- Ce2Pd2Cd (space group P4/mbm, #127): SevenNet-0 (machine-learned potential) ΔE_f -0.67 eV per atom
- Cu2ZnHfS4 (space group P-42m): PBEsol ΔE_f -0.80 eV per atom
- Ag4In4Se3S5 (space group P1, #1): WC (remark: doubtful: it includes the strain energy of another functional's geometry) ΔE_f -0.40 eV per atom
- Ba3PbO5 (space group P-43m, #215): MS1 ΔE_f -2.15 eV per atom